First-principles data

PBE predicts that a neutral V(Pd) center in PdPtSi2 (space group P2_1/m) (supercell of 32 atoms) has a density of electronic states g(E) within roughly 0.4 eV on either side of the Fermi level of 0.263 states/eV per atom.
rev-vdW-DF2 predicts that the (0 1 0) surface plane of NiRuGe2 (space group Pmn2_1) (slab thickness = 17.0 Å) (remark: doubtful: it includes the strain energy of another functional's geometry) has a surface energy σ of 2.48 J/m^2.
PBE+D3(BJ) predicts that an isolated sheet of NdOI (space group P4/nmm) (1L) has a largest local magnetic moment (spin contribution) of 2.872 Bohr magnetons.
HSE06 gives a film, in (100) orientation, of ordered Zr0.5Ti0.5O2 (approximately 8 Å thick, with Se on the outermost O sites) an electron affinity χ of 3.96 eV.